Within r2SCAN+rVV10, the W(CO)6 adsorption complex on clean Ni(111) (intact molecule, surface coverage 1.20 nm^-2) (remark: at best metastable, as a reacted form is lower in r2SCAN+rVV10) is found to have a shortest bond from adsorbate C to surface Ni of 1.80 Å, a shortest bond from adsorbate O to surface Ni of 2.13 Å, a largest change in W-C bond length on adsorption of 0.192 Å and a largest change in C-O bond length on adsorption of 0.066 Å.